Relaxed structures from a DFT study of interstitial H near the interface of Al2O3 on Si(001)

They can include metastable forms and reference structures, such as a clean host or a free molecule. Learned potentials proposed many of the starting structures, and made any amorphous part.

A periodic cell (Al54H5O93Si104, charge -1), relaxed in r2SCAN:
256
Lattice="10.8885 0 0 0 10.8885 0 0.0498 0.3116 31.9149" pbc="T T T"
O 1.446 4.271 0.104
O 3.974 7.057 0.155
Si 8.346 2.559 0.544
Si 5.082 5.912 0.547
Si 6.013 10.389 0.488
Si 10.702 0.427 0.6
Si 0.219 5.295 0.565
Si 2.565 3.195 0.684
Si 7.746 8.728 0.656
Si 2.959 8.174 0.812
Si 6.855 1.308 1.841
Si 1.435 1.524 1.908
Si 9.54 4.14 1.879
Si 1.355 6.889 1.922
Si 6.792 6.954 1.852
Si 9.52 9.683 1.856
Si 4.105 4.317 2.001
Si 4.297 9.646 1.982
Si 2.836 0.138 3.211
Si 5.512 2.812 3.159
Si 8.193 5.569 3.171
Si 0.017 8.305 3.203
Si 8.219 0.111 3.33
Si 0.016 2.827 3.297
Si 2.714 5.602 3.367
Si 5.535 8.259 3.374
Si 4.144 1.512 4.596
Si 6.851 4.193 4.552
Si 9.541 6.941 4.575
Si 1.419 9.666 4.554
Si 9.571 1.481 4.669
Si 1.374 4.196 4.665
Si 4.11 6.943 4.687
Si 6.886 9.626 4.701
Si 0.07 0.112 5.966
Si 5.489 0.139 5.983
Si 2.767 2.839 5.983
Si 8.198 2.869 5.976
Si 5.492 5.542 5.959
Si 0.016 5.591 5.974
Si 2.747 8.324 5.984
Si 8.235 8.265 6.025
Si 1.409 1.474 7.347
Si 6.849 1.502 7.35
Si 4.128 4.207 7.328
Si 9.557 4.226 7.344
Si 1.395 6.949 7.339
Si 6.842 6.903 7.348
Si 4.114 9.668 7.346
Si 9.605 9.652 7.342
Si 2.756 0.119 8.718
Si 8.233 0.129 8.69
Si 0.032 2.846 8.692
Si 5.479 2.866 8.698
Si 2.775 5.576 8.682
Si 8.208 5.57 8.72
Si 0.055 8.308 8.712
Si 5.48 8.289 8.693
Si 4.121 1.495 10.04
Si 1.402 4.217 10.033
Si 6.865 9.652 10.041
Si 9.568 1.49 10.089
Si 6.846 4.21 10.072
Si 4.131 6.924 10.071
Si 9.567 6.966 10.054
Si 1.394 9.655 10.099
Si 5.521 0.162 11.369
Si 2.746 2.835 11.388
Si 8.174 2.839 11.445
Si 0.044 5.599 11.374
Si 5.534 5.596 11.444
Si 2.76 8.277 11.428
Si 8.211 8.305 11.44
Si 0.027 0.124 11.476
Si 4.163 4.161 12.698
Si 9.537 4.276 12.711
Si 4.181 9.674 12.679
Si 1.402 1.506 12.809
Si 6.827 1.467 12.845
Si 1.379 6.918 12.788
Si 6.901 6.952 12.857
Si 9.518 9.668 12.855
Si 2.823 5.504 14.01
Si 10.839 2.926 14.059
Si 5.527 8.41 14.108
Si 2.853 10.983 14.066
Si 5.448 2.847 14.177
Si 8.269 5.556 14.231
Si 10.876 8.267 14.169
Si 8.145 11.019 14.285
Si 4.148 6.959 15.262
Si 1.438 4.18 15.361
Si 1.433 9.668 15.373
Si 9.493 1.645 15.526
Si 6.828 4.18 15.547
Si 4.091 1.464 15.572
Si 9.59 6.935 15.681
Si 6.754 9.674 15.731
Si 0.453 0.596 16.423
Si 2.15 2.28 16.583
Si 5.682 5.889 16.65
Si 2.674 8.132 16.615
Si 0.514 5.804 16.742
Si 7.966 8.088 17.029
Si 5.578 0.428 17.116
Si 7.956 2.712 17.058
O 1.569 7.014 17.152
O 6.849 6.888 17.291
O 6.955 1.376 17.524
H 0.128 0.305 17.846
H 4.886 5.343 17.765
O 3.603 8.71 17.791
O 2.188 2.362 18.243
O 0.424 5.035 18.179
O 8.525 8.745 18.386
O 8.315 3.338 18.479
O 5.169 0.381 18.75
Al 1.602 0.859 19.286
Al 1.016 3.641 19.255
O 1.51 10.033 19.26
Al 7.011 0.875 19.432
Al 3.745 8.259 19.453
O 8.773 0.601 19.606
O 2.457 4.675 19.622
O 5.446 7.615 19.591
O 0.322 2.052 19.668
Al 1.148 6.061 19.747
O 5.372 4.723 19.817
O 7.925 5.597 19.865
Al 8.649 9.612 19.934
Al 6.261 6.146 20.039
O 2.253 7.477 19.992
O 10.694 7.231 20.08
Al 7.675 3.764 20.164
O 6.589 2.31 20.308
O 6.911 10.136 20.299
Al 4.404 0.208 20.442
Al 0.867 8.796 20.351
O 2.858 1.05 20.533
O 0.181 4.718 20.526
Al 9.829 1.578 20.637
Al 3.878 4.436 20.587
Al 9.155 6.587 20.717
O 4.281 9.393 20.703
O 10.183 9.644 20.789
Al 6.027 8.697 20.977
O 8.111 8.086 21.084
O 9.089 3.109 21.181
O 4.118 3.026 21.618
O 6.122 6.633 21.78
O 5.261 0.728 21.902
O 10.637 0.932 22.04
Al 2.729 1.974 22.045
O 6.942 4.063 22.042
O 3.427 5.509 22.014
Al 5.847 2.51 22.066
O 1.386 9.232 22.105
Al 10.515 4.39 22.16
O 1.49 3.237 22.277
O 9.111 5.656 22.251
Al 10.63 10.037 22.511
O 6.23 9.141 22.733
Al 4.677 6.47 22.758
O 7.383 1.677 22.901
Al 8.222 8.435 22.887
Al 6.69 10.938 22.889
Al 8.343 3.126 22.98
Al 2.198 4.679 23.004
O 0.747 5.637 23.035
Al 7.242 5.572 23.103
O 10.013 8.307 23.17
O 8.377 10.221 23.186
O 2.121 0.991 23.35
O 4 7.96 23.255
Al 2.455 8.783 23.392
O 10.086 3.144 23.482
Al 0.365 1.73 23.61
O 5.301 2.744 23.935
Al 10.925 7.003 23.942
O 5.504 5.56 23.979
O 7.662 7.147 23.962
O 10.701 10.856 24.235
O 7.954 4.346 24.313
Al 5.001 9.204 24.255
O 2.986 4.1 24.442
O 5.796 10.843 24.495
O 1.495 7.857 24.561
O 3.268 9.85 24.592
Al 4.756 4.203 24.713
Al 9.084 10.53 24.809
Al 2.22 0.45 25.095
Al 5.127 1.442 25.077
O 10.268 6.142 25.326
O 1.053 2.019 25.38
Al 8.868 5.081 25.589
O 5.693 8.296 25.632
O 8.514 9.089 25.646
O 3.497 1.586 25.682
Al 7.388 7.699 25.655
Al 2.351 3.119 25.924
O 8.535 0.675 26.129
Al 1.952 8.408 26.224
O 1.449 10.179 26.35
O 5.912 2.093 26.521
O 4.514 4.387 26.477
O 7.75 6.129 26.461
O 1.857 4.882 26.586
O 9.864 4.248 26.806
O 3.453 7.455 26.752
Al 0.278 5.72 26.903
Al 3.4 5.717 27.064
O 0.748 7.486 27.144
Al 7.361 1.417 27.168
Al 8.237 9.785 27.328
Al 5.18 8.137 27.414
O 7.258 8.319 27.636
Al 4.742 2.878 27.692
Al 0.432 10.918 27.671
O 2.828 2.896 27.794
O 9.944 9.762 27.863
Al 9.647 3.024 28.009
O 7.938 2.696 28.179
Al 7.637 6.64 28.193
O 7.082 10.91 28.181
O 10.554 1.553 28.302
O 5.669 6.59 28.276
O 4.702 9.445 28.392
Al 10.677 8.206 28.468
O 9.432 6.993 28.633
O 4.571 1.389 28.738
O 0.499 5.243 28.671
O 1.807 11.078 28.747
Al 1.919 4.204 28.812
O 3.31 5.339 28.842
O 5.606 3.838 28.956
Al 5.496 10.78 29.106
Al 2.848 1.515 29.256
O 7.976 5.265 29.301
Al 4.991 5.444 29.416
Al 7.281 3.681 29.541
Al 9.828 5.456 29.641
O 9.871 3.547 29.702
O 0.795 8.793 29.665
O 1.611 2.798 29.89
Al 10.868 2.101 30.106
Al 1.628 10.146 30.293
H 3.013 0.707 30.691
O 5.804 10.866 30.826
O 0.379 0.476 30.949
O 5.517 5.586 31.04
O 7.503 3.191 31.171
O 10.323 6.061 31.194
H 8.2 8.65 31.186
H 3.447 2.971 31.495
O 2.337 9.486 31.704
O 9.746 1.971 31.893

A periodic cell (Al54H5O93Si104, charge -1), relaxed in r2SCAN:
256
Lattice="10.8885 0 0 0 10.8885 0 0.0498 0.3116 31.9149" pbc="T T T"
O 4.07 7.084 0.115
H 2.889 0.612 0.327
Si 2.647 3.367 0.539
Si 0.199 5.346 0.522
Si 5.175 5.948 0.547
Si 6.031 10.438 0.503
Si 8.413 2.602 0.574
Si 10.778 0.459 0.677
Si 3.057 8.237 0.703
Si 7.807 8.822 0.661
Si 1.952 1.285 1.363
Si 6.889 1.352 1.844
Si 1.38 6.985 1.813
Si 6.874 7.006 1.832
Si 9.612 4.157 1.915
Si 9.536 9.779 1.937
Si 4.137 4.395 1.982
Si 4.346 9.662 1.991
Si 5.528 2.862 3.139
Si 2.895 0.17 3.198
Si 0.101 2.707 3.165
Si 8.241 5.602 3.155
Si 0.052 8.35 3.186
Si 2.688 5.653 3.313
Si 8.206 0.171 3.39
Si 5.566 8.251 3.358
Si 6.865 4.245 4.534
Si 1.427 9.736 4.532
Si 4.167 1.558 4.586
Si 1.335 4.183 4.563
Si 9.575 6.976 4.562
Si 9.586 1.578 4.654
Si 4.098 6.97 4.659
Si 6.874 9.65 4.706
Si 0.057 0.169 5.942
Si 2.76 2.894 5.935
Si 0.043 5.599 5.935
Si 5.487 5.578 5.939
Si 5.49 0.176 5.985
Si 8.192 2.911 5.974
Si 8.25 8.299 6.01
Si 2.75 8.374 5.959
Si 1.415 1.517 7.317
Si 6.849 1.541 7.349
Si 4.125 4.237 7.307
Si 9.563 4.268 7.326
Si 6.847 6.937 7.328
Si 1.401 6.979 7.308
Si 4.112 9.704 7.339
Si 9.613 9.693 7.327
Si 2.751 0.158 8.703
Si 8.236 0.163 8.681
Si 0.035 2.88 8.673
Si 5.468 2.895 8.69
Si 2.778 5.612 8.663
Si 8.21 5.604 8.706
Si 0.059 8.337 8.691
Si 5.485 8.322 8.678
Si 4.115 1.526 10.036
Si 1.403 4.25 10.019
Si 9.568 7 10.042
Si 6.867 9.684 10.031
Si 9.573 1.522 10.079
Si 6.846 4.239 10.058
Si 4.135 6.954 10.058
Si 1.393 9.686 10.084
Si 5.519 0.19 11.362
Si 2.739 2.866 11.383
Si 8.175 2.868 11.435
Si 0.042 5.628 11.364
Si 5.533 5.622 11.435
Si 2.759 8.305 11.416
Si 8.21 8.335 11.433
Si 0.026 0.15 11.469
Si 4.159 4.19 12.694
Si 9.537 4.303 12.707
Si 4.18 9.698 12.673
Si 1.399 1.532 12.806
Si 6.828 1.494 12.837
Si 1.378 6.944 12.781
Si 6.901 6.977 12.85
Si 9.517 9.694 12.852
Si 2.817 5.53 14.011
Si 10.835 2.951 14.06
Si 5.523 8.43 14.104
Si 2.849 11.003 14.061
Si 5.444 2.871 14.17
Si 8.267 5.58 14.23
Si 10.873 8.286 14.169
Si 8.144 0.157 14.281
Si 4.144 6.981 15.266
Si 1.435 4.2 15.369
Si 1.432 9.684 15.373
Si 9.49 1.667 15.53
Si 6.822 4.202 15.545
Si 4.092 1.482 15.566
Si 9.59 6.952 15.69
Si 6.758 9.69 15.725
Si 0.455 0.615 16.42
Si 2.151 2.294 16.581
Si 2.666 8.146 16.623
Si 5.679 5.911 16.654
Si 0.51 5.814 16.762
Si 7.963 8.106 17.037
Si 5.576 0.436 17.105
Si 7.944 2.732 17.056
O 1.565 7.025 17.17
O 6.84 6.912 17.304
O 6.95 1.387 17.526
H 0.144 0.327 17.85
H 4.884 5.368 17.773
O 3.584 8.725 17.809
O 2.181 2.364 18.247
O 0.422 5.046 18.211
O 8.508 8.755 18.409
O 8.277 3.349 18.491
O 5.172 0.381 18.746
Al 1.596 0.857 19.291
Al 1.043 3.632 19.256
O 1.486 10.032 19.292
Al 7.006 0.887 19.422
Al 3.723 8.267 19.466
O 8.767 0.61 19.617
O 2.483 4.673 19.613
O 5.423 7.617 19.614
O 0.324 2.056 19.687
O 5.398 4.7 19.838
Al 1.147 6.052 19.762
O 7.908 5.612 19.876
Al 8.632 9.633 19.947
O 2.238 7.476 20.014
Al 6.245 6.154 20.051
O 10.679 7.212 20.105
Al 7.623 3.774 20.163
O 6.567 2.296 20.33
O 6.892 10.16 20.324
Al 4.418 0.21 20.433
Al 0.847 8.786 20.369
O 2.872 1.053 20.524
Al 9.82 1.598 20.642
Al 3.888 4.428 20.594
O 0.248 4.685 20.577
Al 9.114 6.625 20.72
O 4.269 9.401 20.715
O 10.159 9.63 20.818
Al 6.012 8.711 20.989
O 8.07 8.104 21.102
O 9.059 3.127 21.178
O 4.12 3.033 21.646
O 6.094 6.614 21.802
O 5.219 0.728 21.937
O 3.397 5.497 22.021
O 10.614 0.931 22.052
Al 2.786 1.917 22.073
Al 5.838 2.498 22.086
O 6.917 4.054 22.066
O 1.37 9.219 22.124
Al 10.44 4.427 22.161
O 9.078 5.682 22.247
O 1.5 3.13 22.372
Al 10.628 10.035 22.531
Al 4.644 6.461 22.775
O 6.207 9.138 22.754
O 7.359 1.667 22.918
Al 8.2 8.44 22.906
Al 6.659 10.931 22.926
Al 8.318 3.116 22.986
Al 2.167 4.643 22.999
O 0.714 5.606 23.069
Al 7.211 5.569 23.116
O 9.99 8.3 23.193
O 8.348 10.217 23.249
O 3.974 7.962 23.274
O 2.164 0.909 23.358
Al 2.423 8.775 23.421
Al 0.41 1.796 23.543
O 10.061 3.162 23.464
O 5.289 2.722 23.991
O 5.475 5.557 24.006
Al 10.898 6.988 23.969
O 7.642 7.144 23.969
O 7.943 4.341 24.318
Al 4.974 9.18 24.293
O 10.729 10.829 24.254
O 2.987 4.097 24.431
O 5.734 10.829 24.521
O 1.462 7.845 24.583
Al 4.738 4.194 24.737
O 3.208 9.775 24.718
Al 9.113 10.496 24.847
Al 2.153 0.452 25.116
Al 5.069 1.421 25.123
O 1.036 2.056 25.323
O 10.235 6.156 25.37
Al 8.861 5.055 25.605
O 3.442 1.58 25.745
Al 7.382 7.67 25.663
O 5.692 8.278 25.657
O 8.52 9.056 25.695
Al 2.3 3.175 25.899
O 8.539 0.63 26.178
Al 1.99 8.423 26.217
O 7.689 6.075 26.441
O 1.433 10.208 26.437
O 4.455 4.325 26.512
O 1.832 4.926 26.512
O 5.861 2.02 26.594
O 9.865 4.215 26.818
O 3.456 7.421 26.778
Al 0.269 5.723 26.938
Al 3.351 5.685 27.103
Al 7.345 1.372 27.194
O 0.792 7.502 27.18
Al 5.164 8.088 27.429
Al 8.209 9.742 27.37
Al 4.698 2.85 27.719
O 7.251 8.264 27.679
O 2.702 2.903 27.808
Al 0.403 10.847 27.751
O 9.923 9.707 27.935
Al 9.67 2.966 27.997
O 7.955 2.645 28.191
Al 7.6 6.559 28.17
O 7.042 10.875 28.213
O 10.601 1.503 28.324
O 5.642 6.525 28.273
O 4.681 9.416 28.377
O 9.442 6.833 28.474
Al 10.616 8.111 28.462
O 0.532 5.201 28.704
O 4.411 1.334 28.796
O 3.304 5.276 28.889
O 1.784 10.911 28.938
Al 2.682 1.517 29.009
O 5.593 3.766 28.982
Al 1.903 4.177 29.037
Al 5.445 10.739 29.137
O 7.952 5.212 29.3
Al 4.999 5.393 29.453
Al 7.279 3.626 29.558
Al 9.806 5.392 29.625
O 9.902 3.501 29.679
O 0.528 8.538 29.866
O 1.607 2.634 29.97
Al 10.798 2.03 30.196
Al 1.352 9.901 30.375
O 5.74 10.902 30.84
O 0.255 0.341 30.965
O 5.589 5.576 31.044
O 7.576 3.139 31.166
O 10.232 6.042 31.167
H 8.291 8.753 31.195
H 3.556 3.395 31.257
O 2.608 9.499 31.427
O 9.856 2.027 31.911
O 1.502 4.687 31.873

A periodic cell (Al54H5O93Si104, charge +1), relaxed in r2SCAN:
256
Lattice="10.8885 0 0 0 10.8885 0 0.0498 0.3116 31.9149" pbc="T T T"
O 1.39 4.199 0.069
O 4.003 7.117 0.136
Si 6.287 10.522 0.338
Si 8.364 2.592 0.527
Si 0.18 5.255 0.531
Si 5.064 5.921 0.525
Si 7.79 8.691 0.627
Si 10.684 0.452 0.663
Si 2.526 3.166 0.705
Si 2.92 8.194 0.721
H 4.829 10.198 1.065
Si 1.301 6.909 1.824
Si 6.759 6.963 1.843
Si 6.875 1.373 1.862
Si 9.515 4.16 1.893
Si 9.497 9.698 1.879
Si 1.385 1.551 1.979
Si 4.066 4.338 1.973
Si 4.028 9.499 2.259
Si 5.464 2.841 3.157
Si 8.164 5.59 3.179
Si 10.885 8.302 3.191
Si 8.192 0.124 3.349
Si 2.73 0.196 3.346
Si 10.854 2.858 3.34
Si 2.674 5.646 3.318
Si 5.551 8.238 3.43
Si 4.133 1.548 4.638
Si 6.819 4.207 4.556
Si 9.519 6.952 4.582
Si 1.345 9.648 4.615
Si 9.534 1.496 4.699
Si 1.349 4.244 4.66
Si 4.063 6.936 4.701
Si 6.862 9.659 4.734
Si 0.016 0.122 6.007
Si 5.46 0.158 6.019
Si 2.735 2.881 5.994
Si 8.159 2.883 5.993
Si 5.457 5.544 5.973
Si 10.877 5.609 5.99
Si 2.717 8.324 6.013
Si 8.214 8.279 6.036
Si 1.383 1.493 7.354
Si 6.823 1.519 7.378
Si 4.099 4.221 7.355
Si 9.529 4.237 7.354
Si 6.815 6.914 7.353
Si 1.365 6.954 7.367
Si 4.084 9.677 7.366
Si 9.566 9.659 7.378
Si 2.726 0.135 8.729
Si 8.201 0.141 8.718
Si 5.449 2.878 8.721
Si 10.892 2.857 8.703
Si 2.747 5.586 8.707
Si 8.181 5.581 8.728
Si 0.028 8.318 8.735
Si 5.455 8.296 8.705
Si 4.095 1.502 10.055
Si 9.547 1.498 10.107
Si 1.374 4.222 10.05
Si 6.824 4.221 10.086
Si 4.109 6.932 10.087
Si 9.539 6.971 10.069
Si 1.37 9.667 10.113
Si 6.836 9.658 10.06
Si 5.495 0.169 11.383
Si 2.719 2.839 11.401
Si 0.018 5.606 11.388
Si 2.737 8.285 11.44
Si 10.894 0.131 11.493
Si 8.153 2.848 11.458
Si 5.513 5.604 11.458
Si 8.187 8.312 11.454
Si 4.139 4.166 12.704
Si 9.516 4.281 12.726
Si 4.159 9.677 12.689
Si 1.383 1.509 12.824
Si 1.357 6.923 12.8
Si 6.809 1.471 12.853
Si 6.882 6.957 12.871
Si 9.499 9.67 12.868
Si 2.802 5.509 14.018
Si 10.824 2.933 14.07
Si 5.508 8.414 14.115
Si 2.831 10.979 14.077
Si 5.426 2.851 14.177
Si 8.25 5.562 14.245
Si 10.855 8.265 14.186
Si 8.131 11.024 14.292
Si 4.127 6.964 15.267
Si 1.426 4.181 15.375
Si 1.411 9.666 15.388
Si 9.481 1.65 15.53
Si 6.8 4.186 15.547
Si 4.084 1.457 15.568
Si 9.579 6.927 15.703
Si 6.748 9.668 15.731
Si 0.437 0.598 16.435
Si 2.147 2.272 16.578
Si 2.656 8.131 16.628
Si 5.66 5.895 16.655
Si 0.506 5.794 16.772
Si 7.939 2.724 17.044
Si 7.954 8.084 17.042
Si 5.582 0.42 17.104
O 1.559 7.009 17.18
O 6.833 6.885 17.304
O 6.956 1.376 17.511
H 4.854 5.358 17.768
O 3.602 8.715 17.787
H 0.119 0.31 17.861
O 2.21 2.347 18.238
O 0.428 5.02 18.212
O 8.507 8.745 18.403
O 8.28 3.351 18.468
O 5.192 0.362 18.74
Al 1.089 3.621 19.25
Al 1.629 0.847 19.288
O 1.527 10.023 19.263
Al 7.031 0.887 19.409
Al 3.755 8.272 19.448
O 8.794 0.614 19.594
O 2.536 4.674 19.562
O 5.46 7.633 19.576
O 0.361 2.049 19.684
Al 1.192 6.047 19.74
O 5.464 4.7 19.813
O 7.949 5.627 19.845
Al 8.662 9.643 19.932
Al 6.288 6.173 20.001
O 2.276 7.472 19.995
Al 7.629 3.79 20.137
O 10.717 7.204 20.078
O 6.593 2.295 20.315
Al 0.883 8.777 20.339
O 6.92 10.173 20.33
Al 4.451 11.084 20.427
O 2.909 1.042 20.509
Al 3.938 4.43 20.549
Al 9.84 1.609 20.621
O 0.333 4.675 20.586
Al 9.144 6.647 20.688
O 4.302 9.388 20.714
O 10.199 9.634 20.788
Al 6.048 8.704 20.975
O 9.083 3.145 21.149
O 8.106 8.12 21.08
O 4.16 3.04 21.606
O 6.13 6.639 21.759
O 5.237 0.734 21.933
O 10.622 0.937 22.042
O 6.948 4.066 22.045
O 3.434 5.497 21.983
Al 2.854 1.903 22.054
Al 5.87 2.504 22.056
Al 10.45 4.453 22.135
O 1.408 9.206 22.095
O 9.105 5.705 22.22
O 1.566 3.107 22.387
Al 10.68 10.036 22.5
Al 4.677 6.473 22.727
O 6.25 9.139 22.742
O 7.384 1.677 22.905
Al 8.235 8.455 22.88
Al 6.696 10.934 22.904
Al 8.348 3.124 22.959
Al 2.199 4.652 22.96
O 0.743 5.609 23.05
Al 7.25 5.585 23.081
O 10.024 8.309 23.167
O 8.387 10.228 23.246
O 2.205 0.883 23.315
O 4.011 7.966 23.255
O 10.094 3.184 23.43
Al 2.453 8.765 23.395
Al 0.463 1.831 23.479
O 5.298 2.742 23.948
Al 0.041 6.997 23.934
O 7.687 7.154 23.948
O 5.516 5.583 23.965
O 10.817 10.794 24.236
O 7.975 4.356 24.298
Al 5.009 9.178 24.269
O 3.01 4.166 24.435
O 5.76 10.829 24.498
O 1.492 7.837 24.566
Al 4.781 4.222 24.69
O 3.218 9.746 24.727
Al 9.191 10.487 24.819
Al 2.146 0.433 25.061
Al 5.086 1.426 25.061
O 1.054 2.063 25.274
O 10.282 6.168 25.352
Al 8.897 5.073 25.576
Al 7.432 7.687 25.63
O 5.743 8.296 25.641
O 3.458 1.568 25.668
O 8.588 9.058 25.694
Al 2.344 3.145 25.822
O 8.633 0.643 26.15
Al 2.036 8.453 26.178
O 7.754 6.111 26.438
O 1.465 10.229 26.439
O 5.898 2.024 26.533
O 4.542 4.363 26.471
O 1.872 4.893 26.606
O 3.502 7.445 26.744
O 9.896 4.239 26.804
Al 0.3 5.765 26.908
Al 3.436 5.714 27.04
Al 7.399 1.388 27.106
O 0.833 7.535 27.182
Al 8.27 9.751 27.348
Al 5.217 8.115 27.404
O 2.789 2.882 27.693
Al 4.765 2.88 27.651
O 7.278 8.302 27.683
Al 0.436 10.871 27.73
Al 9.693 2.982 27.968
O 9.97 9.733 27.971
O 7.983 2.65 28.145
O 7.085 10.901 28.14
Al 7.64 6.602 28.161
O 10.651 1.533 28.317
O 5.685 6.551 28.257
O 4.706 9.424 28.381
O 9.456 6.91 28.543
Al 10.681 8.14 28.49
O 0.521 5.249 28.684
O 4.466 1.359 28.757
Al 1.928 4.215 28.756
O 3.347 5.287 28.82
Al 2.736 1.557 28.918
O 5.628 3.78 28.947
O 1.826 10.955 28.937
Al 5.504 10.775 29.028
O 7.975 5.23 29.284
Al 5.025 5.402 29.396
Al 7.315 3.633 29.501
Al 9.823 5.416 29.602
O 9.907 3.513 29.669
O 1.676 2.729 29.839
O 0.6 8.589 29.905
Al 10.894 2.098 30.138
Al 1.426 9.964 30.375
O 5.889 10.972 30.738
O 0.412 0.461 31.024
O 5.5 5.579 31.03
O 7.523 3.156 31.139
O 10.257 6.003 31.177
H 8.254 8.599 31.166
H 3.381 2.829 31.55
O 2.611 9.646 31.559
O 9.773 1.993 31.886
